First-principles data

Compound & Space group & System & Method & Result \\
\hline
AlGa$_{2}$In$_{2}$N$_{5}$ & No. 8 & Ge on the Al site ($\mathrm{Ge_{Al}}$), with 25% germanium & r2SCAN & lattice constant a 10.93 Å; lattice constant b 3.294 Å; lattice constant c 8.151 Å; mean distance from the doped site to its 4 nearest neighbours 1.904 Å; change in volume per atom 0.962 % \\
BiLaY & No. 139 & - & r2SCAN & lattice constant a 4.543 Å; lattice constant c 18.04 Å \\
MgLa2Zn3Al4 & C222 & Hg substituting for Al (site 1 of 3), 1 in 12 & r2SCAN & lattice constant a 6.154 Å; lattice constant b 6.162 Å; lattice constant c 11.08 Å; mean distance from the doped site to its 4 nearest neighbours 2.681 Å; change in volume per atom 1.040 % \\
Cl$_{6}$KNa$_{2}$Y & No. 146 & - & r2SCAN & lattice constant a 7.107 Å; lattice constant c 19.33 Å \\
IrTi$_{3}$Zr$_{2}$ & No. 166 & vanadium on the Ti site, 1 in every 12 substituted & r2SCAN & lattice constant a 5.564 Å; lattice constant c 12.21 Å; mean distance from the doped site to its 12 nearest neighbours 2.892 Å; change in volume per atom -0.870 % \\
c-N$_{4}$Zr$_{3}$ & - & Rh on the Zr site ($\mathrm{Rh_{Zr}}$), with 8.33% rhodium & r2SCAN & lattice constant a 6.783 Å; mean distance from the doped site to its 8 nearest neighbours 2.335 Å; change in volume per atom 0.293 % \\
ScZrTi2P2 & I4mm & - & r2SCAN & lattice constant a 3.707 Å; lattice constant c 14.42 Å; density 4.924 g/cm³; mean distance to the nearest neighbour 2.656 Å; shortest distance between two atoms 2.621 Å \\
Ge$_{2}$SSe$_{2}$Sn & No. 156 & Ga on the Sn site ($\mathrm{Ga_{Sn}}$) (next to 3 S and 3 Se), with 25% gallium & r2SCAN & lattice constant a 3.897 Å; lattice constant c 21.54 Å; mean distance from the doped site to its 6 nearest neighbours 2.790 Å; change in volume per atom -2.829 % \\
Al$_{2}$AsIn$_{3}$Sb$_{4}$ & No. 5 & Si on the Sb site ($\mathrm{Si_{Sb}}$) (site 3 of 4), 1 in every 12 substituted & r2SCAN & lattice constant a 6.245 Å; lattice constant b 31.52 Å; lattice constant c 4.421 Å; mean distance from the doped site to its 4 nearest neighbours 2.474 Å; change in volume per atom -1.585 % \\
ordered Ga$_{0.4}$Al$_{0.6}$N & No. 160 & - & r2SCAN & lattice constant a 3.126 Å; lattice constant c 38.30 Å \\
B$_{2}$Co$_{2}$O$_{5}$ & No. 2 & Cr on the Co site ($\mathrm{Cr_{Co}}$) (site 2 of 2), 1 in every 8 substituted & HSE06 & lattice constant a 3.192 Å; lattice constant b 6.146 Å; lattice constant c 9.212 Å; mean distance from the doped site to its 6 nearest neighbours 1.993 Å; change in volume per atom -0.238 % \\
In$_{4}$N$_{8}$Sc$_{3}$Y & No. 160 & - & r2SCAN & lattice constant a 3.280 Å; lattice constant c 63.88 Å \\